Q: What does DFT-r2SCAN give for Cu3SbS4 (space group I-43m, No. 217) (remark: doubtful)?
A: The hole mass (harmonic mean over directions) is 1.445 m_e.

Task: estimate the mBJ result for NaReO4 (space group I41/a) (remark: doubtful).
Answer: hole mass (harmonic mean over directions) 5.210 m_e

Task: estimate the DFT-PBE result for Li2CaGeO4 (space group I-42m) (-0.5% biaxial strain in the (001) plane) (remark: doubtful).
Answer: hole mass (harmonic mean over directions) 3.389 m_e

Q: What does DFT-PBEsol give for HfIn2BaO6 (space group P4/mmm, No. 123)?
A: The hole mass (harmonic mean over directions) is 0.671 m_e.